{"compound": "MeSH adsorbed on bare θ-TaN(0001), ending in Ta", "system": "undissociated, 1.12 molecules/nm²", "method": "vdW-DF2", "remark": "the same calculation in r2SCAN+rVV10 missed its lab check; the surface is metastable, as it has a lower form; at best metastable, as a reacted form is lower in r2SCAN+rVV10", "E_slab+ads − E_slab − E_ads,free [eV]": -1.36}
{"compound": "wurtzite AlN with In on 8.33% of the cation sites", "system": "(0001) film at 0% biaxial strain, one quasi-random Al44In4N48 cell", "method": "r2SCAN+rVV10", "effective coordination number of aluminum": 4.0, "average length of bonds to Al [Å]": 1.895, "effective coordination number of indium": 4.0, "average length of bonds to In [Å]": 2.106, "effective coordination number of nitrogen": 3.9, "average length of bonds to N [Å]": 1.903}
{"compound": "C", "space_group": "Fd-3m", "system": "interstitial Ni, neutral, 1e20 defects/cm³", "method": "r2SCAN + T-matrix and Boltzmann transport", "remark": "this method missed its lab check", "average phonon-defect scattering rate at 4 THz due to force-constant changes only [ns⁻¹]": 8.5, "average phonon-defect scattering rate at 6 THz due to force-constant changes only [ns⁻¹]": 110, "average phonon-defect scattering rate at 8 THz due to force-constant changes only [ns⁻¹]": 640, "average phonon-defect scattering rate at 12 THz due to force-constant changes only [ns⁻¹]": 250, "average phonon-defect scattering rate at 16 THz due to force-constant changes only [ns⁻¹]": 160, "average phonon-defect scattering rate at 24 THz due to force-constant changes only [ns⁻¹]": 170}
{"compound": "P42/nmc tetragonal HfO₂ containing 6.25% lanthanum and 6.25% tantalum on the metal sites", "system": "fully relaxed, single Hf₂₈La₂Ta₂O₆₄ SQS", "method": "r²SCAN", "remark": "the same calculation in r2SCAN+rVV10 missed its lab check; the tetragonal cell is distorted, and is tetragonal only on average", "energy relative to the polar orthorhombic Pca2_1 phase [meV per formula unit]": 41.4}
{"compound": "NiAl(110) (clean surface)", "system": "C atom (in C5O5W; bonded to O and W; one of 4 alike) of reacted W(CO)6 (split into C5O5W (on Al and Ni) and CO (on Ni)), 1.08 nm⁻² coverage", "method": "PBEsol ΔSCF on r2SCAN+rVV10 geometries", "remark": "its lab check passed, but had no case like this; other products may be lower", "C 1s binding energy (referenced to the Fermi level, calibrated to one measured line) [eV]": 286.05}
{"compound": "EuGe2-type strontium digermanide", "system": "cell and coordinates from the r²SCAN meta-GGA", "method": "r2SCAN+SOC + Boltzmann transport with a constant mean free path", "remark": "the same calculation in r2SCAN missed its lab check; the mean Hall coefficient's sign depends on the scattering that is assumed; so anisotropic that a polycrystal's value can lie far from the mean", "weak-field ordinary Hall coefficient at 295 K with the magnetic field along the a axis [×10⁻¹⁰ m³/C]": -6.82, "ordinary weak-field Hall coefficient at 295 K with the field along the c axis (negative for electron-like carriers) [×10⁻¹⁰ m³/C]": -19.1, "295 K ordinary Hall coeff. (low field, avg. over directions, − for electrons, + for holes) [×10⁻¹⁰ m³/C]": -10.9}
{"compound": "*CH₃CH₂CH₂CH → *CH₃CH₂CH₂C + *H on C54-TiSi₂(111) (Si-terminated)", "method": "RPBE//rev-vdW-DF2", "remark": "not checked against measurements", "reaction energy for separately adsorbed reactants and products [eV]": 0.14}
{"compound": "surface decomposition of CH₂C* to CHC* + H* on the Si termination of CoSi₂(111)", "method": "RPBE//rev-vdW-DF2", "remark": "not checked against measurements", "reaction energy for separately adsorbed reactants and products [eV]": 0.24}
{"compound": "gas-phase ion-pair formation e⁻ + SiF2(OtBu) → SiF(OtBu)⁺ + F⁻ + e⁻", "method": "ωB97M-V//ωB97X-D3(BJ)", "remark": "not checked against measurements", "thermochemical threshold Eth(0 K) [eV]": 10.11}
{"compound": "ferroelectric orthorhombic hafnia", "system": "K interstitial defect", "method": "DD-RSH-CAM", "remark": "the carriers may be the host's own; a lower state may be missing; this method missed its lab check", "ε(+1/0) − Ev [eV]": 5.55, "Ec − ε(+1/0) [eV]": 1.55}
{"compound": "the gas-phase reaction LaCp2(NH2) → LaCp2 + NH2", "method": "CCSD(T)//PBE0-D3(BJ)", "remark": "not checked against measurements; a large T1 diagnostic", "ΔH_diss(298 K) of the bond [kJ mol⁻¹]": 398.2}
{"compound": "polar orthorhombic (Pca21) Hf0.5Zr0.5O2 with Co on 9.38% of the cation sites and compensating vacancies on 4.69% of the O sites", "system": "stress-free, one quasi-random Zr15Hf14Co3O61 cell, single domain, axis 1 the long one and 3 along the polarization as counted from fluorite", "method": "r2SCAN+rVV10", "remark": "not checked against measurements", "piezoelectric tensor component d33 [pm/V]": -2.2, "piezoelectric tensor component d31 [pm/V]": 4.3, "piezoelectric tensor component d32 [pm/V]": -3.7, "piezoelectric tensor component d15 [pm/V]": 5.8, "piezoelectric tensor component d24 [pm/V]": 17.7, "d33,f (clamped film, along c) [pm/V]": -2.25}
{"compound": "near-interface O vacancy in Al₂O₃/GaN(0001)", "system": "4.7 Å into the amorphous Al2O3 from interface 2, the N face, (000-1), of GaN against Al2O3, total charge +1, reaction: H in the O vacancy → the vacancy + H on a nearby anion", "method": "r2SCAN + harmonic transition-state theory", "remark": "one path at one site in one model; only H's modes are counted; no tunnelling; not checked against measurements", "forward H/D kinetic isotope effect at 125 °C": 1.4, "forward H/D kinetic isotope effect at 400 °C": 1.4, "hydrogen/deuterium rate ratio of the back reaction at 125 °C": 3.7, "hydrogen/deuterium rate ratio of the back reaction at 400 °C": 2.3}
{"compound": "HfO2/SiO2 on Si(001) (model 2)", "system": "Hf atom (bonded to 5 O at 1.92 to 2.19 Å; 0.5 Å into the amorphous SiO2 from the SiO2/HfO2 interface nearest the channel's upper face) in a stack", "method": "HSE", "remark": "one small model of the interface", "q_IAO(Hf) in the ground state [e]": 1.65}
{"compound": "bare (0001) face of ruthenium", "system": "reaction Ru(tmm)(CO)3 → C7H5O3Ru* + H* (by C-H scission; Ru(tmm)(CO)3 = tricarbonyl(trimethylenemethane)ruthenium) at a full inhibitor layer of methanesulfonic acid (bound by MeSO3H → CH3SO3* + ½ H2; 5.7 per nm²), 1.57 nm² periodic slab model", "method": "rev-vdW-DF2//r2SCAN+rVV10", "remark": "not checked against measurements; includes a rearrangement of the surface; the inhibitors move aside, over an unknown barrier", "adsorbed-product state energy with respect to the isolated reactants [eV]": 2.12}
{"compound": "Cu₂O(100) with bridging OH at an areal density of 5.6/nm², standing in for copper's native oxide", "system": "reaction O-H* + Ru(PhEt)(Et-chd) → O-Ru(PhEt)(Et-chd·H)* (Ru(PhEt)(Et-chd) = (1-ethyl-1,4-cyclohexadiene)(ethylbenzene)ruthenium), 1.43 nm² periodic slab model", "method": "rev-vdW-DF2//r2SCAN+rVV10", "remark": "not checked against measurements", "adsorbed-product state energy with respect to the isolated reactants [eV]": -0.11}
{"compound": "the reaction 3 MoCl4(g) + 1/2 Si2Cl6(g) + 15/2 H2(g) → Mo3Si(s) + 15 HCl(g)", "method": "rev-vdW-DF2", "remark": "this method missed its lab check, putting depositions too far uphill", "ZPE-uncorrected reaction energy (electronic energies only) [eV]": 2.33, "ΔG_rxn (200 °C, each gas at 1 bar) [eV]": -0.09, "ΔG_rxn (300 °C, each gas at 1 bar) [eV]": -0.61, "ΔG_rxn (400 °C, each gas at 1 bar) [eV]": -1.11}
{"compound": "wurtzite GaN co-doped with Be (25% of cation sites) and Si (25% of cation sites)", "system": "fully relaxed, single Ga₂₄Be₁₂Si₁₂N₄₈ SQS", "method": "r2SCAN+rVV10", "remark": "this method missed its lab check", "ε∞ (E ⊥ c)": 4.89, "high-frequency dielectric constant parallel to the c axis": 5.04}
{"compound": "methylated amorphous SiO₂ as a model for SiOCH, with 2.8 Si–CH₃ nm⁻² and 1.4 OH nm⁻²", "system": "reaction O-H* + HfCpCl3 → O-HfCl3* + CpH (HfCpCl3 = trichloro(cyclopentadienyl)hafnium), A = 1.45 nm², P = 10 Pa", "method": "transition-state theory on HSE06-D3(BJ)//r2SCAN+rVV10", "remark": "r2SCAN+rVV10 missed its lab check on sticking probabilities; one patch of a glass that a learned potential made; the slab may have a lower form; with estimated vibrations", "log10[k(250 °C)/s⁻¹] for the adsorbed precursor state reacting": 1.7}
{"compound": "gaseous Os(OH)2⁻", "system": "quartet, anion of: dihydroxoosmium", "method": "ωB97M-V//ωB97X-D3(BJ)", "remark": "the doublet is spin-contaminated, so the true gap may differ much", "electronic energy difference E(doublet) − E(quartet) [eV]": 0.48}
{"compound": "L12 TiIr₃", "method": "r²SCAN", "remark": "not checked against measurements", "area fraction of open FS sheets [%]": 39, "Sh,closed/SFS (area ratio, closed hole pockets to total Fermi surface) [%]": 46, "closed electron pocket share of the Fermi surface area [%]": 13}
{"compound": "gas-phase reaction Al(NMe2) → Al + NMe2", "method": "ωB97M-V//PBE0-D3(BJ)", "remark": "not checked against measurements", "ΔH_diss(298 K) of the bond [kJ mol⁻¹]": 373.1, "reaction Gibbs free energy at 298 K and 1 bar [kJ mol⁻¹]": 331, "reaction Gibbs free energy at 500 K and 1 bar [kJ mol⁻¹]": 303, "reaction Gibbs free energy at 700 K and 1 bar [kJ mol⁻¹]": 276}
{"compound": "a-InGaZnO (In:Ga:Zn = 4:2:3)", "system": "O atom (bonded to 3 In and 1 Zn at 2.05 to 2.38 Å), pristine, quenched model 4", "method": "HSE06 on r2SCAN geometries", "remark": "such values missed their lab check; a learned potential made the glass", "C_Q(¹⁷O) [MHz]": 2.23}
{"compound": "oxidation of the Si–Ge bond in the SiGe cluster model SiH₂F-GeH₃ by HO₂⁻ in water", "system": "explicit solvation by 3 extra waters, 1 molar etchant, oxidation in more than one elementary step", "method": "ωB97M-V/C-PCM//B3LYP-D4", "remark": "this method missed its lab check; no saddle was found, so a constrained structure stands in for it; in ωB97M-V/SMD it lies below a neighboring minimum, so is no barrier from that side", "G_rel of the 1st TS (forming Si–O bond, 25 °C, zero at separated reactants) [kJ mol⁻¹]": 17.5}
{"compound": "H–Si(111) (one Si–H bond per surface Si)", "system": "band of the symmetric C-H stretch of CH3 bonded to Si (3 modes per cell) at the reacting site after the step Si-H* + SiMe3(NMe2) → Si-SiMe3* + HNMe2, slab model with a cell area of 1.2 nm²", "method": "rev-vdW-DF2", "remark": "not checked against measurements; the product may have lower forms", "IR intensity per cell with the field normal to the surface [km/mol]": 13}
{"compound": "a-Si₃N₄ with an areal density of 4.3 per nm² for NH₂ and 4.3 per nm² for NH", "system": "reaction NH2* + MeSH → SMe* + NH3 (MeSH = methanethiol), A = 1.16 nm², P = 10 Pa", "method": "transition-state theory on optB88-vdW//r2SCAN+rVV10", "remark": "r2SCAN+rVV10 missed its lab check on sticking probabilities; its edge-sharing tetrahedra may be unusually reactive; one patch of a glass that a learned potential made; the slab has a lower form", "Arrhenius activation energy Ea with the adsorbed state as initial state, T = 250 °C [eV]": 1.16, "log10[k(250 °C)/s⁻¹] for the adsorbed precursor state reacting": 0.6, "log10 of the backward rate constant (s⁻¹) at 250 °C": 0.5, "log10 of the reactive sticking coefficient at 250 °C": -9.8}
{"compound": "anatase cell of 8 TiO₂ units with 2 La and 1 W occupying Ti positions", "system": "relaxed to zero stress, lowest-energy configuration sampled, SG P1, axes as in ideal anatase, a ≤ b", "method": "LDA", "remark": "not checked against measurements; the anatase cell is probably only metastable; the anatase cell is partly reconstructed", "lattice constant a [Å]": 3.762, "cell parameter along the b axis [Å]": 3.870, "length of lattice vector c [Å]": 10.744, "V/Z [Å³]": 38.42, "greatest deviation of any interaxial angle from 90° [deg]": 10.1}
{"compound": "a-InGaZnO (In:Ga:Zn = 2:1:1)", "system": "O atom (bonded to 2 In and 1 Ga; 2.81 Å from the defect) at an O vacancy (charge +2; the missing O was bonded to 3 In and 1 Zn; nearest metals In at 2.2 Å, In at 2.2 Å, In at 2.4 Å, Zn at 2.9 Å and In at 3.6 Å)", "method": "r²SCAN", "remark": "not checked against measurements; a learned potential made the glass; includes a lasting rearrangement of the glass; without the cell's charged background, about 0.2 eV higher per unit of positive charge; with the core hole its sign may differ", "initial-state contribution to the O 1s binding energy shift from the average over O atoms in the defect-free film [eV]": -0.03, "initial-state contribution to the O 1s binding energy shift, referenced to the same atom with no defect present [eV]": 0.15}
{"compound": "the gas-phase reaction HfCl3(Me-amd) → HfCl3 + Me-amd", "system": "Me-amd: N,N'-dimethylacetamidinato", "method": "ωB97M-V//PBE0-D3(BJ)", "remark": "not checked against measurements; unsure, as CCSD(T) disagrees", "ΔH_diss(298 K) of the bond [kJ mol⁻¹]": 491.6, "reaction Gibbs free energy at 298 K and 1 bar [kJ mol⁻¹]": 441, "reaction Gibbs free energy at 500 K and 1 bar [kJ mol⁻¹]": 404, "reaction Gibbs free energy at 700 K and 1 bar [kJ mol⁻¹]": 368}
{"compound": "gaseous TaCl2(OMe)", "system": "name: dichloro(methoxo)tantalum", "method": "CCSD(T)//ωB97X-D3(BJ)", "remark": "not checked against measurements", "vertical ionization potential [eV]": 7.00, "adiabatic IP [eV]": 6.91, "vertical electron affinity EA_v [eV]": 0.60, "EA_adiab [eV]": 0.85, "first VDE of the corresponding monoanion [eV]": 1.21}
{"compound": "N on O's site in amorphous Ga2O3", "system": "at an O site originally bonded to Ga at 1.79 Å, Ga at 1.86 Å, Ga at 1.98 Å, Fermi level at the conduction band minimum, against ½N2 and ½O2", "method": "r²SCAN", "remark": "a learned potential made the glass; not checked against measurements, and a related check on crystals missed; one site in one model", "formation energy in charge state +1 [eV]": 6.74, "formation energy in charge state -1 [eV]": 3.70}
{"compound": "HfSiO₄ (hafnium orthosilicate)", "space_group": "I4₁/amd, No. 141", "system": "missing Hf atom adjacent to P substituting for Si, charge -1, C1 symmetry, atom: the defect's P, with 4 O as neighbours", "method": "r²SCAN", "remark": "further local modes may be missing", "largest principal self-force constant with all other atoms frozen [eV/Å²]": 78.4, "on-site force constant along the intermediate principal axis (all other atoms fixed) [eV/Å²]": 59.8, "self-force constant along the softest principal axis with the rest of the lattice frozen [eV/Å²]": 50.7}